{"compound": "β-Ga2O3", "space_group": "C2/m", "system": "C on O's site next to N on O's site, charge 0, spin 1/2, on the O site with 3 Ga at a mean 1.87 Å and the O site with 3 Ga at a mean 1.87 Å, about Cs symmetry, nucleus: Ga with 5 O at 1.95 to 2.21 Å and 1 C at 2.01 Å, 2.01 Å from the atom with the most spin", "method": "DD-PBE0 on HSE06 geometries", "remark": "this charge is never the stable one; the isotropic part lacks core polarization", "gallium-69 contact hyperfine constant [MHz]": -132, "dipolar hyperfine coupling T(⁶⁹Ga) (A∥ = A_iso + 2T) [MHz]": 1.85}
{"compound": "GaN", "system": "As_{N}, charge +1, spin 1/2, about C1 symmetry, nucleus: Ga with 3 N at 1.92 to 1.93 Å and 1 As at 2.28 Å, 2.28 Å from the atom with the most spin", "method": "PBEsol on HSE06 geometries", "remark": "the isotropic part lacks core polarization", "gallium-69 contact hyperfine constant [MHz]": -32.5, "dipolar hyperfine coupling T(⁶⁹Ga) (A∥ = A_iso + 2T) [MHz]": 1.72}